Simulation summary

Calculations on Mo Σ5 (001) twist GB (bcc) with Cl (lowest-energy interstitial site, one solute atom per 0.99 nm²) with DFT (r2SCAN) (remark: this method missed its lab check) yield a segregation energy from a substitutional site in bulk Mo (negative if bound) of -2.18 eV.